## CaRh2Si2 [No. 139], Ge incorporated on the Si sublattice (GeSi), 1/10 substitution
DFT-PBEsol results
D(E) averaged from about 0.4 eV below to about 0.4 eV above EF: 0.353 states/eV per atom

## Hf3Ta4NbC8 [No. 10], P incorporated on the C sublattice (PC) (next to 3 Hf, 1 Nb and 2 Ta), 1/16 substitution
DFT-PBEsol results
D(E) averaged from about 0.4 eV below to about 0.4 eV above EF: 0.290 states/eV per atom

## Fe6CoPt2Ni [No. 99], Cu incorporated on the Fe sublattice (CuFe) (next to 4 Fe and 8 Pt), 8.33% Cu substitution
OFR2 results
D(E) averaged from about 0.4 eV below to about 0.4 eV above EF: 0.730 states/eV per atom
DOS spin polarization near EF: -44.79 %
net spin magnetization integrated over the cell: 36.7 μB
largest on-site spin moment: 3.167 μB

## W4Rh5Zn [No. 123], Ag incorporated on the Rh sublattice (AgRh) (site 2 of 3), 10% Ag substitution
DFT-HSE06 results
D(E) averaged from about 0.4 eV below to about 0.4 eV above EF: 0.385 states/eV per atom

## HfZr3TiN5 [No. 107], S incorporated on the N sublattice (SN) (next to 4 Hf and 2 Zr), 1/25 substitution
DFT (LDA) results
D(E) averaged from about 0.4 eV below to about 0.4 eV above EF: 0.380 states/eV per atom

## Si2CGe [No. 26], neutral Ge vacancy (VGe) (site 2 of 2), 32-site supercell
DFT-PBEsol results
D(E) averaged from about 0.4 eV below to about 0.4 eV above EF: 0.148 states/eV per atom

## W3MoN4 [Pmn21]
DFT-r2SCAN results
D(E) averaged from about 0.4 eV below to about 0.4 eV above EF: 0.519 states/eV per atom

## Hf3Se [Cmcm], Nb substituting for Hf (15-fold site), 1 in 18
optB88-vdW results
D(E) averaged from about 0.4 eV below to about 0.4 eV above EF: 0.673 states/eV per atom

## Ta6MoC7 [No. 12], Hf incorporated on the Ta sublattice (HfTa) (site 1 of 3), 1/18 substitution
r2SCAN+SOC results
D(E) averaged from about 0.4 eV below to about 0.4 eV above EF: 0.321 states/eV per atom

## La6Pd12PtZn4 [Im-3m], far pair
TM results
D(E) averaged from about 0.4 eV below to about 0.4 eV above EF: 0.398 states/eV per atom

## V8Zn [No. 139]
MS1 results
D(E) averaged from about 0.4 eV below to about 0.4 eV above EF: 1.212 states/eV per atom

## tungsten diarsenide [No. 12]
TM results
D(E) averaged from about 0.4 eV below to about 0.4 eV above EF: 0.402 states/eV per atom

## Ta5VPt2 [No. 115]
DFT-r2SCAN results
D(E) averaged from about 0.4 eV below to about 0.4 eV above EF: 0.828 states/eV per atom
DOS spin polarization near EF: 11.42 %
largest on-site spin moment: 1.231 μB
energy relative to the composition-weighted average of V3Pt and Ta3Pt in their Pm-3n forms: 8.079 meV/atom

## Sr8MgIn2 [No. 71], Al incorporated on the In sublattice (AlIn), 1/6 substitution
HSE12s results
D(E) averaged from about 0.4 eV below to about 0.4 eV above EF: 0.718 states/eV per atom

## HfZrCS [No. 164]
DFT-r2SCAN results
D(E) averaged from about 0.4 eV below to about 0.4 eV above EF: 0.211 states/eV per atom

## Ta2CuS4 [No. 156]
r2SCAN+D3(BJ) results
D(E) averaged from about 0.4 eV below to about 0.4 eV above EF: 0.378 states/eV per atom

## Ti3Mn8Al [No. 156]
optB88-vdW results
D(E) averaged from about 0.4 eV below to about 0.4 eV above EF: 1.182 states/eV per atom

## CrPd5P [No. 123], neutral P-on-Cr antisite (PCr), 28-site supercell
HISS results
D(E) averaged from about 0.4 eV below to about 0.4 eV above EF: 0.245 states/eV per atom
DOS spin polarization near EF: 32.55 %
net spin magnetization integrated over the cell: 12 μB
largest on-site spin moment: 3.981 μB

## MgCuAs [P3m1], neutral Cu vacancy (7-fold site), 54-atom cell
TM results
remark: doubtful: the average over energy may be far from the value at the Fermi level itself, and can even change the other way
D(E) averaged from about 0.4 eV below to about 0.4 eV above EF: 0.096 states/eV per atom

## Ta3Ru [No. 123]
LAK results
D(E) averaged from about 0.4 eV below to about 0.4 eV above EF: 0.470 states/eV per atom

## palladium(III) oxide [No. 65], neutral native Pd interstitial (Pd_i), 30-site supercell
SG4 results
remark: doubtful: the cells may differ in a second way, such as a distortion that only some of them made, so their differences needn't come from the stated change
D(E) averaged from about 0.4 eV below to about 0.4 eV above EF: 0.404 states/eV per atom

## Zr6PdSn2 [No. 157], Sb incorporated on the Sn sublattice (SbSn), 1/6 substitution
HISS results
D(E) averaged from about 0.4 eV below to about 0.4 eV above EF: 0.608 states/eV per atom

## Ta3RhCo8 [No. 10]
DFT-PBEsol results
D(E) averaged from about 0.4 eV below to about 0.4 eV above EF: 1.037 states/eV per atom

## Ta2W2Se7Te [Pm], Nb substituting for Ta (next to 6 Se), 25% Nb
MS0 results
D(E) averaged from about 0.4 eV below to about 0.4 eV above EF: 0.460 states/eV per atom